hexagonal perovskite Ba₅Nb₄O₁₅, Zr_{Nb} (3-fold site), 1 in 4
functional: MACE-MPA-0 (machine-learned potential)
substitution energy: 0.21 eV

YbCuAl₂ [C2/m], Zr_{Yb} (20-fold site), 1 in 9
functional: r²SCAN
substitution energy: 0.57 eV

In₆N₂P₃As [Cm], Sb_{As}, 1 in 4
functional: HSE
remark: doubtful: it includes the strain energy of another functional's geometry
substitution energy: 0.54 eV

silicon(IV) oxide [P6₃22], H_{O} (site 1 of 2), 1 in 24
functional: HSE
substitution energy: 7.00 eV

Nb₆WPd [I4/mmm], Mo_{Nb} (next to 12 Nb, 1 Pd and 1 W), 1 in 24
functional: PET-MAD-S 1.6 (machine-learned potential)
substitution energy: -0.21 eV

fergusonite YNbO4 [C2/c], Cd substituting for Nb, 1 in 4
functional: mBEEF
remark: doubtful: it includes the strain energy of another functional's geometry
substitution energy: 11.95 eV

Nb₂WSi₃C₆ [P3m1], Sn_{C} (site 1 of 6), 1 in 24
functional: r²SCAN
substitution energy: 6.44 eV

orthorhombic palladium monosilicide, Co_{Pd}, 1 in 16
functional: SevenNet-0 (machine-learned potential)
remark: doubtful: it relaxed to a cell whose proportions differ from the given one's by over 8%
substitution energy: 0.09 eV